At the PBEsol+D3 level, the neutral zinc vacancy (V_Zn) in zinc telluride (I-4m2) (under +1.6% of biaxial strain in the (001) plane, 32-atom cell, Te-rich) (remark: doubtful: it includes the strain energy of another functional's geometry) shows a formation energy E_f of 1.54 eV.
According to PET-OMat-S+D3(BJ) (machine-learned potential), a neutral W vacancy (site 3 of 4) in W4SSe7 (P3m1) (36-atom cell, from the pure elements) has a formation energy E_f of 4.76 eV.
At the GGA-PBEsol level, the neutral oxygen vacancy (V_O) (next to 1 Hf and 1 Nb) in Ba2HfNbO6 (P4/mmm) (30-atom cell, from the pure elements) shows a formation energy E_f of 6.53 eV.
According to BLYP, the neutral tantalum vacancy (V_Ta) (site 1 of 2) in Ta2W2MoN5 (P3m1) (40-atom cell, from the pure elements) (remark: doubtful: it includes the strain energy of another functional's geometry) has a formation energy E_f of -0.72 eV.
At the PBEsol+D3(BJ) level, a neutral Zn-on-Mg antisite (site 2 of 2) in MgZnO2 (P3m1) (32-atom cell, from the pure elements) (remark: doubtful: it includes the strain energy of another functional's geometry) shows a formation energy E_f of 2.40 eV.
According to GGA-PBE, a neutral Zr vacancy (site 2 of 3) in Zr4CN3 (P4/mmm) (under +2.4% of biaxial strain in the (001) plane, 32-atom cell, from the pure elements) (remark: doubtful: it includes the strain energy of another functional's geometry) has a formation energy E_f of 4.72 eV.
At the GGA-PBE level, the neutral silicon vacancy (V_Si) (next to 2 Ge and 2 Si) in SnGeSi4 (Imm2) (30-atom cell, from the pure elements) shows a formation energy E_f of 2.87 eV.
According to rev-vdW-DF2, a neutral Te vacancy in 2H-MoTe2 (P63/mmc) (24-atom cell, Mo-rich) has a formation energy E_f of 2.49 eV.
At the revPBE+D3(BJ) level, the neutral carbon vacancy (V_C) (5-fold site) in rhombohedral aluminum carbide (R-3m) (28-atom cell, C-rich) (remark: doubtful: it includes the strain energy of another functional's geometry) shows a formation energy E_f of 3.18 eV.
According to MACE-MPA-0 (machine-learned potential), a neutral niobium-on-indium antisite defect (Nb_In) in ScNbInC (P63mc) (32-atom cell, from the pure elements) has a formation energy E_f of 1.25 eV.
According to GGA-PBEsol, a neutral Al vacancy (site 2 of 2) in InAlN2 (P3m1) (32-atom cell, from the pure elements) has a formation energy E_f of 8.86 eV.
At the PBE+D3 level, the neutral oxygen interstitial (O_i) in α-aluminum sulfide (P61) (30-atom cell, Al-rich) (remark: doubtful: it includes the strain energy of another functional's geometry) shows a formation energy E_f of -1.53 eV.
According to GGA-PBEsol, the neutral nitrogen vacancy (V_N) (site 3 of 4) in germanium nitride (P31c) (28-atom cell, N-rich) has a formation energy E_f of 2.61 eV.
At the DFT-LDA level, a neutral arsenic-on-sulfur antisite defect (As_S) in silver thioarsenate (P-43m) (32-atom cell, from the pure elements) (remark: doubtful: it includes the strain energy of another functional's geometry) shows a formation energy E_f of 1.15 eV.
According to PBEsol+D3(BJ), the neutral antimony vacancy (V_Sb) (site 4 of 6) in Sb6SeTe8 (P1) (30-atom cell, from the pure elements) (remark: doubtful: it includes the strain energy of another functional's geometry) has a formation energy E_f of 1.85 eV.
At the GGA-PBEsol level, a neutral antimony-on-bismuth antisite defect (Sb_Bi) in BiSbS3 (C2) (30-atom cell, from the pure elements) shows a formation energy E_f of 0.16 eV.
According to PBE+D3, the neutral hydrogen interstitial (H_i) in silver (27-atom cell, from the pure elements) (remark: doubtful: it includes the strain energy of another functional's geometry) has a formation energy E_f of 0.42 eV.
According to MEAM (force field), a neutral single vacancy (V_Pd) in hexagonal close-packed palladium (36-atom cell, from the pure elements) has a formation energy E_f of 1.49 eV. When Pd (phase not stated) is measured, the vacancy formation energy is 1.85 eV (monovacancy enthalpy).
At the r²SCAN level, the neutral oxygen vacancy (V_O) (5-fold site) in yttrium orthoaluminate (Imma) (40-atom cell, from the pure elements) shows a formation energy E_f of 7.12 eV.
According to PET-OMAD-S (machine-learned potential), the neutral tellurium vacancy (V_Te) (site 1 of 2) in mitrofanovite Pt3Te4 (28-atom cell, Te-rich) has a formation energy E_f of 2.60 eV.
According to SevenNet-0 (machine-learned potential), the neutral hydrogen interstitial (H_i) in HfZr2TiO8 (Cmm2) (24-atom cell, from the pure elements) has a formation energy E_f of 0.31 eV.
According to GGA-PBEsol, a neutral C interstitial in TaSi3C4 (P3m1) (32-atom cell, from the pure elements) (remark: doubtful: it includes the strain energy of another functional's geometry) has a formation energy E_f of 1.79 eV.
At the SevenNet-l3i5 (machine-learned potential) level, a neutral O vacancy (site 3 of 4) in SnSiO4 (P21) (24-atom cell, from the pure elements) shows a formation energy E_f of 3.38 eV.
According to r2SCAN+rVV10, a neutral Ti interstitial in HfTiSSe3 (P3m1) (24-atom cell, from the pure elements) (remark: doubtful: it includes the strain energy of another functional's geometry) has a formation energy E_f of -1.57 eV.